rutile titania, Mg replacing Ti (Mg$_\text{Ti}$), charge -1, spin 1/2, about Cs symmetry, nucleus: Mg with 6 O at 2.03 to 2.08 Å, part of the defect, 2.08 Å from the atom with the most spin / DD-PBE0 on HSE06 geometries (remark: this charge is never the stable one; the isotropic part lacks core polarization) / ²⁵Mg isotropic hyperfine coupling constant: 2.10 MHz / anisotropic ²⁵Mg hyperfine coupling constant b (A∥ = a + 2b): -0.27 MHz
MgO (Fm-3m), N on O's site, charge +2, spin 1/2, about C2v symmetry, nucleus: Mg with 6 O at 2.04 to 2.29 Å, 3.06 Å from the atom with the most spin, mean of 2 alike / PBEsol on HSE06 geometries (remark: this charge is never the stable one; the isotropic part lacks core polarization) / ²⁵Mg isotropic hyperfine coupling constant: -1.96 MHz / anisotropic ²⁵Mg hyperfine coupling constant b (A∥ = a + 2b): -0.34 MHz
β-silicon nitride (P6$_3$/m), defect pair of Mg replacing Si and O replacing N (Mg$_\text{Si}$–O$_\text{N}$), charge +1, spin 1, on the N site with 3 Si at a mean 1.74 Å, about C1 symmetry, nucleus: Mg with 3 N at 1.90 to 2.01 Å and 1 O at 1.94 Å, part of the defect, 1.97 Å from the atom with the most spin / PBEsol on HSE06 geometries (remark: the isotropic part lacks core polarization) / ²⁵Mg isotropic hyperfine coupling constant: 2.03 MHz / anisotropic ²⁵Mg hyperfine coupling constant b (A∥ = a + 2b): -0.05 MHz
diamond (carbon), Mg substitutional (Mg$_\text{C}$), charge -1, spin 1/2, about C3v symmetry, nucleus: Mg with 12 C at 1.83 to 2.57 Å, part of the defect, 1.88 Å from the atom with the most spin / PBEsol on HSE06 geometries (remark: not a gapped ground state in this method; the isotropic part lacks core polarization) / ²⁵Mg isotropic hyperfine coupling constant: 3.33 MHz / anisotropic ²⁵Mg hyperfine coupling constant b (A∥ = a + 2b): -3.33 MHz
corundum (aluminum oxide), defect pair of Mg replacing Al and the O vacancy (Mg$_\text{Al}$–V$_\text{O}$), charge 0, spin 1/2, about C1 symmetry, nucleus: Mg with 5 O at 1.94 to 2.08 Å, part of the defect, 3.28 Å from the atom with the most spin / r2SCAN on HSE06 geometries (remark: the isotropic part lacks core polarization) / ²⁵Mg isotropic hyperfine coupling constant: -19.9 MHz / anisotropic ²⁵Mg hyperfine coupling constant b (A∥ = a + 2b): -2.22 MHz
α-quartz silicon dioxide (P3$_2$21), defect pair of As replacing Si and Mg replacing Si (As$_\text{Si}$–Mg$_\text{Si}$), charge 0, spin 1/2, about C1 symmetry, nucleus: Mg with 4 O at 1.81 to 1.92 Å, part of the defect, 1.9 Å from the atom with the most spin / r2SCAN on HSE06 geometries (remark: HSE06, which gave the structure, may spread the hole too far; the isotropic part lacks core polarization) / ²⁵Mg isotropic hyperfine coupling constant: 3.98 MHz / anisotropic ²⁵Mg hyperfine coupling constant b (A∥ = a + 2b): 0.14 MHz
zinc(II) oxide, defect pair of Mg replacing Zn and the Zn vacancy (Mg$_\text{Zn}$–V$_\text{Zn}$), charge +1, spin 3/2, about Cs symmetry, nucleus: Mg with 4 O at 1.92 to 1.98 Å, part of the defect, 4.74 Å from the atom with the most spin / r2SCAN on HSE06 geometries (remark: the isotropic part lacks core polarization) / ²⁵Mg isotropic hyperfine coupling constant: 0.49 MHz / anisotropic ²⁵Mg hyperfine coupling constant b (A∥ = a + 2b): -0.04 MHz
bixbyite In2O3 (Ia-3), Mg on In's site next to a vacancy of In, charge 0, spin 1, on the In site with 6 O at a mean 2.18 Å and the In site with 6 O at a mean 2.19 Å, about C1 symmetry, nucleus: Mg with 5 O at 2.00 to 2.16 Å, part of the defect, 2.84 Å from the atom with the most spin / DD-PBE0 on HSE06 geometries (remark: the isotropic part lacks core polarization) / ²⁵Mg isotropic hyperfine coupling constant: 0.16 MHz / anisotropic ²⁵Mg hyperfine coupling constant b (A∥ = a + 2b): -0.15 MHz
4H-silicon carbide, defect pair of Mg replacing Si and the C vacancy (Mg$_\text{Si}$–V$_\text{C}$), 4H polytype, charge -1, spin 1/2, on the hexagonal site of C and the quasi-cubic site of Si, about Cs symmetry, nucleus: Mg with 3 C at 2.09 to 2.12 Å, part of the defect, 3.0 Å from the atom with the most spin / HSE06 hybrid DFT (remark: the isotropic part lacks core polarization) / ²⁵Mg isotropic hyperfine coupling constant: 1.58 MHz / anisotropic ²⁵Mg hyperfine coupling constant b (A∥ = a + 2b): -0.30 MHz
wurtzite GaN (P63mc), Mg on Ga's site next to a vacancy of N, charge +1, spin 1/2, about Cs symmetry, nucleus: Mg with 3 N at 1.99 to 2.01 Å, part of the defect, 3.44 Å from the atom with the most spin / DD-PBE0 on HSE06 geometries (remark: this charge is never the stable one; the isotropic part lacks core polarization) / ²⁵Mg isotropic hyperfine coupling constant: -4.57 MHz / anisotropic ²⁵Mg hyperfine coupling constant b (A∥ = a + 2b): -1.38 MHz
m-hafnia, defect pair of Mg replacing Hf and the O vacancy (Mg$_\text{Hf}$–V$_\text{O}$), charge -1, spin 1/2, on the O site with 3 Hf at a mean 2.08 Å, about C1 symmetry, nucleus: Mg with 6 O at 2.03 to 2.33 Å, part of the defect, 4.15 Å from the atom with the most spin / HSE06 hybrid DFT (remark: the isotropic part lacks core polarization) / ²⁵Mg isotropic hyperfine coupling constant: -3.60 MHz / anisotropic ²⁵Mg hyperfine coupling constant b (A∥ = a + 2b): -0.46 MHz